First-principles data

Compound; Case; Method; Remark; Result
CCHCO* fragmentation step giving CHC* + CO* on an Mo(110) slab; -; r2SCAN+rVV10//rev-vdW-DF2; the same calculation in rev-vdW-DF2 missed its lab check; forward activation barrier from the adsorbed reactant 0.75 eV
dissociation of BHOCH(CH₂N(CH₃)₂)(CH₃)* into dmap* and BH* on the Ni(111) surface; dmap: 1-dimethylamino-2-propoxide; RPBE//rev-vdW-DF2; -; forward activation barrier from the adsorbed reactant 1.57 eV
reaction Rh(acac)(cod)* → Rh(CH3C(O)CHC(CH2)O)(cod)* + H* on Rh(111) precovered with 10.2 Si per nm²; 1.57 nm² cell, acac: acetylacetonate, cod: 1,5-cyclooctadiene; rev-vdW-DF2; "this method missed its lab check on clean surfaces' barriers; a bond is so stretched that an adsorbate may be little more than its pieces; an adsorbed state may be short-lived; the barrier may be far too high, as the path may not begin at the reactant's lowest pose; only an estimate, as no saddle converged"; forward activation barrier from the adsorbed reactant 1.36 eV
RhH(PF₃)* dissociation to Rh(PF₃)* + H* on Si-terminated RhSi(011), a MnP-type structure indexed with b < a < c; -; RPBE//rev-vdW-DF2; -; forward activation barrier from the adsorbed reactant 0.69 eV
elementary step CH₃* + * → CH₂* + H* on TaSi₂(101̄2) with Si termination; -; optB88-vdW//rev-vdW-DF2; the same calculation in rev-vdW-DF2 missed its lab check; forward activation barrier from the adsorbed reactant 0.77 eV
decomposition of surface-bound CH₂CH to surface-bound CH₂C and hydrogen adatom on Ir(211); -; rev-vdW-DF2; this method missed its lab check; forward activation barrier from the adsorbed reactant 0.55 eV
reaction NbH3(Cp)* → NbH3* + (Cp)* on Si-terminated NbSi2(10-12); -; optB88-vdW//rev-vdW-DF2; "the same calculation in rev-vdW-DF2 missed its lab check; the surface itself rearranges; only an estimate, as no saddle converged"; forward activation barrier from the adsorbed reactant 2.92 eV
the reaction Rh(CH3NC(CH3)NCH2)(CO)2* → Rh(CO)2* + CH3NC(CH3)NCH2* on Al/Rh-terminated RhAl(110); -; r2SCAN+rVV10//rev-vdW-DF2; the same calculation in rev-vdW-DF2 missed its lab check; forward activation barrier from the adsorbed reactant 0.22 eV
*Al(CH₃)Br → *Al(CH₃) + *Br on the Al/Sc-terminated Al₃Sc(111) facet; -; RPBE//rev-vdW-DF2; -; forward activation barrier from the adsorbed reactant 0.19 eV
reaction Ru(C2H5)Cp(CO)2* → Ru(C2H5)(CO)2* + (Cp)* on Ru(0001) precovered with 7.5 H per nm²; supercell area of 1.59 nm²; rev-vdW-DF2; "this method missed its lab check on clean surfaces' barriers; DFT didn't follow the whole path"; "forward activation barrier from the adsorbed reactant 0.55 eV; apparent activation barrier, referenced to the gas-phase reactant -2.05 eV"
dissociation of adsorbed CH₂NH₂ into adsorbed CH₂ and adsorbed NH₂ on the Ru/Si-terminated (110) surface of CsCl-type RuSi; -; optB88-vdW//rev-vdW-DF2; "the same calculation in rev-vdW-DF2 missed its lab check; the barrier may be too low, as DFT didn't follow the whole path"; forward activation barrier from the adsorbed reactant 1.13 eV
reaction Ta((CH3)3CN)(N(CH3)2)2(NH)* → Ta((CH3)3CN)(N(CH3)2)2N* + H* on N-terminated ε-TaN(10-11); -; RPBE//rev-vdW-DF2; -; forward activation barrier from the adsorbed reactant 1.53 eV
elementary step SiH₃F* + * → SiH₂F* + H* on NiSi₂(111) with Si termination; -; r2SCAN+rVV10//rev-vdW-DF2; the same calculation in rev-vdW-DF2 missed its lab check; "forward activation barrier from the adsorbed reactant 0.69 eV; apparent activation barrier, referenced to the gas-phase reactant 0.44 eV"
reaction Mo(HN(CH3)2)(N(CH3)2)(NH)* → Mo(N(CH3)2)(NH)* + HN(CH3)2* on Mo/N-terminated β-Mo2N(001); -; optB88-vdW//rev-vdW-DF2; "the same calculation in rev-vdW-DF2 missed its lab check; the barrier may be too low, as DFT didn't follow the whole path"; forward activation barrier from the adsorbed reactant 0.84 eV
the reaction Al(CH3CH(CH2)CH3)Br* → AlBr* + CH3CH(CH2)CH3* on Al-terminated γ-TiAl(110); -; rev-vdW-DF2; this method missed its lab check; forward activation barrier from the adsorbed reactant 0.42 eV
reaction Si2H6* → 2 SiH3* on Si-terminated C54-TiSi2(111) precovered with 4.4 CH3CH(CH3)O per nm²; supercell area of 1.36 nm²; r2SCAN+rVV10//rev-vdW-DF2; "the same calculation in rev-vdW-DF2 missed its lab check on clean surfaces' barriers; the surface itself rearranges; the layer rearranges into a lower form than its reference; an adsorbed state may be short-lived; the layer has a lower arrangement that the search missed; counts from the reactant's rearranged layer; the top may be too high, as its layer is in a higher form than the reactant's; the search may have missed a lower arrangement of the layer; only an estimate, as no saddle converged"; forward activation barrier from the adsorbed reactant 1.20 eV
cyclo[CH(SiCl)CHCHCHCH]* → Cp(ads) + SiCl* on the Co/Si-terminated (100) surface of CoSi; -; RPBE//rev-vdW-DF2; -; forward activation barrier from the adsorbed reactant 0.65 eV
the reaction cyclo[CH2CH2CH2CH2CH2]* → cyclo[CH2CH2CH2CH2CH]* + H* on Al/Co-terminated CoAl(110); -; r2SCAN+rVV10//rev-vdW-DF2; "the same calculation in rev-vdW-DF2 missed its lab check; the slab's lower magnetic state isn't used"; "forward activation barrier from the adsorbed reactant 0.65 eV; apparent activation barrier, referenced to the gas-phase reactant 0.02 eV"
the reaction CH3C(CH)CH2* → CH3CCH* + CH2* on Cu(111); -; rev-vdW-DF2; this method missed its lab check; forward activation barrier from the adsorbed reactant 1.51 eV
*PCH₃ → *CH₃ + *P on theta-CuAl₂(001) (Al-terminated); -; rev-vdW-DF2; this method missed its lab check; forward activation barrier from the adsorbed reactant 1.14 eV
dissociation of SiI₃N(C(CH₃)(NCH₃))(CH₃)* into Me-amd* and SiI₃* on Ni/Si-terminated NiSi(111); Me-amd: N,N'-dimethylacetamidinate; RPBE//rev-vdW-DF2; "a lower, chelated state may have been missed; a lower path, on which other bonds change too, may exist; only an estimate, as no saddle converged; the reactant is unbound in this method, so this means little"; forward activation barrier from the adsorbed reactant 0.88 eV
surface reaction SiCl₃CH₃(a) → CH₃(a) + SiCl₃(a) over Si-terminated IrSi(011) (axes b < a < c); -; rev-vdW-DF2; "this method missed its lab check; only an estimate, as no saddle converged"; "forward activation barrier from the adsorbed reactant 1.17 eV; apparent activation barrier, referenced to the gas-phase reactant 0.69 eV"
decomposition of surface-bound CH₂CHCH₂O to surface-bound CH₂CHCH₂ and oxygen adatom on Co(0001); -; optB88-vdW//rev-vdW-DF2; the same calculation in rev-vdW-DF2 missed its lab check; forward activation barrier from the adsorbed reactant 0.45 eV
elementary step CH₂C(CH)CH₂* + * → CH₂C(C)CH₂* + H* on RuAl(100) with Al termination; -; r2SCAN+rVV10//rev-vdW-DF2; "the same calculation in rev-vdW-DF2 missed its lab check; the barrier may be too low, as DFT didn't follow the whole path"; forward activation barrier from the adsorbed reactant 1.29 eV
CN* → C* + N* on the Si-terminated (110) surface of Mo₃Si; -; optB88-vdW//rev-vdW-DF2; "the same calculation in rev-vdW-DF2 missed its lab check; the barrier may be too low, as DFT didn't follow the whole path"; forward activation barrier from the adsorbed reactant 1.08 eV
the reaction CH3CHCH* → CH3CCH* + H* on Sc/Si-terminated ScSi(010) (axes c < a < b); -; optB88-vdW//rev-vdW-DF2; "the same calculation in rev-vdW-DF2 missed its lab check; the program warned about an electronic state"; forward activation barrier from the adsorbed reactant 1.21 eV
decomposition of surface-bound (CH₃)₃CNH to surface-bound (CH₃)₃CN and hydrogen adatom on W(110); -; r2SCAN+rVV10//rev-vdW-DF2; the same calculation in rev-vdW-DF2 missed its lab check; forward activation barrier from the adsorbed reactant 0.25 eV
dissociation of CH₂NH₂* into CHNH₂* and H* on the Si-terminated HfSi(210) surface (lattice parameters b < c < a); -; rev-vdW-DF2; this method missed its lab check; forward activation barrier from the adsorbed reactant 0.78 eV
H atom transfer from adsorbed CHNH to the Si-terminated (112) surface of tetragonal MoSi₂, leaving CNH*; -; rev-vdW-DF2; this method missed its lab check; forward activation barrier from the adsorbed reactant 1.08 eV
the reaction Ni(CO)2* → Ni(CO)* + CO* on Ni-terminated δ-Ni2Si(100) (axes b < a < c); -; r2SCAN+rVV10//rev-vdW-DF2; the same calculation in rev-vdW-DF2 missed its lab check; forward activation barrier from the adsorbed reactant 0.14 eV
dissociation of SiHCl* into SiH* and Cl* on the Si-terminated TiSi(210) surface (lattice parameters b < c < a); -; rev-vdW-DF2; this method missed its lab check; forward activation barrier from the adsorbed reactant 0.05 eV